Calculated properties

clean Cu(100) surface, reaction Hf(NMe2)4 → Hf(NMe2)3* + NMe2* (Hf(NMe2)4 = tetrakis(dimethylamido)hafnium) at a full inhibitor layer of aniline (bound by aniline → C6H6N* + ½ H2; 3.9 per nm²), less one molecule per cell,, 1.01 nm² supercell, gas pressure 10 Pa | transition-state theory on rev-vdW-DF2//r2SCAN+rVV10 (remark: not checked against measurements; with estimated vibrations) | log10 of the rate constant from the adsorbed state in s⁻¹ at 250 °C -5.4
clean Ru(0001) surface, reaction [C9H15N2]* + Hf(NMe2)4 → NMe2* + [C9H15N2]Hf(NMe2)3* (Hf(NMe2)4 = tetrakis(dimethylamido)hafnium) at a full inhibitor layer of 1,3-diisopropylimidazol-2-ylidene (bound by IiPr → C9H15N2* + ½ H2; 1.9 per nm²), 1.57 nm² supercell, gas pressure 10 Pa | transition-state theory on rev-vdW-DF2//r2SCAN+rVV10 (remark: not checked against measurements; from a constrained structure, not a true saddle; with estimated vibrations) | log10 of the rate constant from the adsorbed state in s⁻¹ at 250 °C -32.0
amorphous Al2O3 with 7.2 OH per nm², reaction MoF6 → MoF5* + F* at a full inhibitor layer of ethanol (bound by EtOH + OH* → C2H5O* + H2O; 5.4 per nm²), less one molecule per cell,, 1.11 nm² cell, gas at 10 Pa | transition-state theory on rev-vdW-DF2//r2SCAN+rVV10 (remark: not checked against measurements; one patch of a glass that a learned potential made; the inhibitors move aside, over an unknown barrier; the slab has a lower form; with estimated vibrations) | log10 of the rate constant from the adsorbed state in s⁻¹ at 400 °C 2.3
amorphous SiO2 surface bearing 4.1 OH groups per nm², reaction O-H* + Ru(EtCp)(NC4H4) → O-Ru(EtCp)* + pyrrole (Ru(EtCp)(NC4H4) = (ethylcyclopentadienyl)(pyrrolyl)ruthenium) at a full inhibitor layer of (dimethylamino)trimethylsilane (bound by SiMe3(NMe2) + H* → SiC3H9* + C2H7N; 2.8 per nm²), less one molecule per cell,, 1.45 nm² supercell, gas pressure 10 Pa | transition-state theory on optB88-vdW//r2SCAN+rVV10 (remark: not checked against measurements; from a constrained structure, not a true saddle; one patch of a glass that a learned potential made; the slab has a lower form; the top may be a constrained point on the way into the layer; with estimated vibrations) | log10 of the rate constant from the adsorbed state in s⁻¹ at 250 °C 2.4 | log10(k_rev/s⁻¹) at 250 °C 6.8 | log10 of the reactive uptake coefficient at 250 °C -8.2
amorphous HfO2 with 6.7 OH per nm², reaction O-[C3H9Si]* + Y(MeCp)3 → O-Y(MeCp)2* + [C3H9Si]MeCp (Y(MeCp)3 = tris(methylcyclopentadienyl)yttrium) at a full inhibitor layer of (dimethylamino)trimethylsilane (bound by SiMe3(NMe2) + H* → SiC3H9* + C2H7N; 2.5 per nm²), 1.19 nm² cell, gas at 10 Pa | transition-state theory on HSE06-D3(BJ)//r2SCAN+rVV10 (remark: not checked against measurements; from a constrained structure, not a true saddle; one patch of a glass that a learned potential made; with estimated vibrations) | log10 of the rate constant from the adsorbed state in s⁻¹ at 250 °C -27.2
clean TiN (100) facet, reaction Y(MeCp)3 → C18H20Y* + H* (by C-H scission, with the H going to the surface's N; Y(MeCp)3 = tris(methylcyclopentadienyl)yttrium), 1.16 nm² supercell, gas pressure 10 Pa | transition-state theory on optB88-vdW//r2SCAN+rVV10 (remark: r2SCAN+rVV10 missed its lab check on sticking probabilities; with estimated vibrations) | log10 of the rate constant from the adsorbed state in s⁻¹ at 250 °C 0.9
Mo(110), with half a layer of O in threefold hollows (2×1), reaction MoO2Cl2 → MoO2Cl* + Cl* at a full inhibitor layer of butanethiol (bound by BuSH → C4H9S* + ½ H2; 5.0 per nm²), 1.82 nm² cell, gas at 10 Pa | transition-state theory on rev-vdW-DF2//r2SCAN+rVV10 (remark: not checked against measurements; from a constrained structure, not a true saddle; the inhibitors move aside, over an unknown barrier; the top may be a constrained point on the way into the layer; with estimated vibrations) | log10 of the rate constant from the adsorbed state in s⁻¹ at 400 °C 3.4
Si(100)-2×1:Cl, with a single Cl on every dimer atom, reaction Hf(NEtMe)4 → Hf(NEtMe)3* + NEtMe* (opening one of the surface's Si-Si bonds; Hf(NEtMe)4 = tetrakis(ethylmethylamido)hafnium), 1.18 nm² supercell, gas pressure 10 Pa | transition-state theory on rev-vdW-DF2//r2SCAN+rVV10 (remark: this method missed its lab check on sticking probabilities; a higher saddle may lie on the way; a lower path may exist; an electron probably moves on adsorption; crowded by its periodic images; with estimated vibrations) | log10 of the rate constant from the adsorbed state in s⁻¹ at 250 °C -22.0